Pt2Se10Sn2Ti (space group P3m1), -1.2% uniaxial strain along [1-100] | r²SCAN+rVV10 | total energy per atom referenced to zero strain 1.107 meV per atom | uniaxial stress σ (positive in tension) -1.293 GPa
pyrochlore scandium disilicate, +6.75% shear strain between [001] and [110] | PET-OMat-S (machine-learned potential) | total energy per atom referenced to zero strain 16.72 meV per atom | shear stress 8.469 GPa
AlIrLu (space group P-62m), -3.6% biaxial strain in the (0001) plane | TM (remark: doubtful) | total energy per atom referenced to zero strain 16.95 meV per atom
AgCa2S4Sc (space group P2/m), +2.4% uniaxial strain along [100] | MACE-MPA-0 (machine-learned potential) | total energy per atom referenced to zero strain 2.928 meV per atom | uniaxial stress σ (positive in tension) 1.836 GPa
half-Heusler YNiBi (space group F-43m), +1% biaxial strain in the (001) plane | PBEsol | total energy per atom referenced to zero strain 2.630 meV per atom | mean in-plane stress (negative in compression) 1.981 GPa
Ag3K2LiO8V2 (space group P-4), -2% biaxial strain in the (001) plane | PET-OMat-S+D3(BJ) (machine-learned potential) | total energy per atom referenced to zero strain 1.537 meV per atom | mean in-plane stress (negative in compression) -0.724 GPa
cubic perovskite lanthanum aluminate, -1% biaxial strain in the (001) plane | PBEsol | total energy per atom referenced to zero strain 2.780 meV per atom | mean in-plane stress (negative in compression) -4.236 GPa
C14H14N4O4 (space group P-1), +4.5% biaxial strain in the (100) plane | rVV10 | total energy per atom referenced to zero strain 1.206 meV per atom | mean in-plane stress (negative in compression) 0.374 GPa